First-principles data

PET-OMAD-S (machine-learned potential) gives GaBN$_{2}$ (P3m1) an average volume per atom of 8.6 Å³ per atom. PBE+D3(BJ) gives ReMo$_{2}$S$_{6}$ (Cm) ((001) in-plane biaxial strain of -4.5%) an average volume per atom of 16.0 Å³ per atom.